First-principles data

| Compound | Space group | Case | Theory | Shear modulus μ [GPa] | Modulus of elasticity in tension [GPa] | experiment |
|---|---|---|---|---|---|---|
| tetragonal LiCuO | P4/mmm | - | r2SCAN+rVV10 | 58 | 144 | - |
| La2FeReN6 | Fm-3m | - | DFT-r2SCAN | 116 | 298 | - |
| orthorhombic FeBO3 | Pnma | - | r2SCAN+U | 91 | 234 | FeBO3 (trigonal, R-3c): shear modulus 115.1 GPa (298 K, Hill average from measured single-crystal stiffnesses, Brillouin scattering) |
| monoclinic LiHoO2 | P2_1/c | - | r2SCAN+rVV10 | 52 | 136 | - |
| orthorhombic VCrB2 | Amm2 | - | DFT-r2SCAN | 237 | 564 | - |
| hexagonal Na2Cu2ZnSe3 | P6_3mc | - | DFT-r2SCAN | 19 | 48 | - |
| trigonal Rh2UO6 | P-31m | - | r2SCAN+U | 74 | 200 | - |
| monoclinic BaTaO2F3 | P2_1 | - | r2SCAN+rVV10 | 15 | 41 | - |
| hexagonal ScMnSi | P-62m | spin polarization neglected | DFT-r2SCAN | 86 | 216 | - |
| rhombohedral Rb2PbCr2O8 | R-3m | - | r2SCAN+rVV10 | 20 | 53 | - |
| TiRuIrO6 | P42nm | - | DFT-r2SCAN | 100 | 266 | - |
| rhombohedral CeLu2Sc2Al5 | R-3m | - | DFT-r2SCAN | 39 | 98 | - |
| FeSi-type PtGa | - | - | DFT-PBE | 54.3 | 147 | - |
| monoclinic TeO2 | P2_1/c | - | r2SCAN+rVV10 | 32 | 75 | TeO2 (amorphous): Young's modulus 50.7 GPa (298 K, ultrasonic); TeO2 (paratellurite, P41212): shear modulus 19 GPa (298 K, isotropic average) |
| hexagonal LuTiTaB6 | P-6m2 | - | DFT-r2SCAN | 245.4 | 555 | - |
| AuInTe2 | I-42d | - | r2SCAN+rVV10 | 15 | 42 | - |
| AlMoF6 | Fm-3m | - | DFT-PBE | 44 | 115 | - |
| Cr2ReSi6 | I4/mmm | - | DFT-r2SCAN | 174 | 415 | - |
| CuCdVO4 | Cmcm | - | DFT-r2SCAN | 35.7 | 97 | - |
| monoclinic LaB3O6 | Cc | - | DFT-r2SCAN | 116 | 286 | - |
| WC-type ZrS | - | - | DFT-PBE | 86.8 | 216 | - |
| cubic GdAu6Cd | Fm-3m | - | DFT-r2SCAN | 16 | 46 | - |
| Na2(OH)I | Pnma | - | DFT-PBE | 2.8 | 8 | - |
| rhombohedral Mo3Ru2B2C2 | R3m | - | DFT-r2SCAN | 175 | 442 | - |
| hexagonal LuRu3Si2 | P6/mmm | spin polarization neglected | DFT-r2SCAN | 83 | 218 | - |
| tetragonal Hf4CoP | P4/mcc | - | DFT-r2SCAN | 52 | 140 | - |
| trigonal TlBiTe2 | P-3m1 | - | r2SCAN+rVV10 | 17 | 43 | - |
| Mn3Cr2Si3O12 garnet | - | - | r2SCAN+U | 78.3 | 204 | - |
| hexagonal CuBe3 | P6_3/mmc | - | DFT-r2SCAN | 86 | 215 | - |
| rhombohedral VMo2B6 | R-3m | - | DFT-r2SCAN | 242 | 575 | - |
| orthorhombic ScMg4Au3 | Pbam | - | DFT-r2SCAN | 29 | 77 | - |
| cubic Cs2ZnRu(CN)6 | Fm-3m | - | r2SCAN+rVV10 | 10 | 29 | - |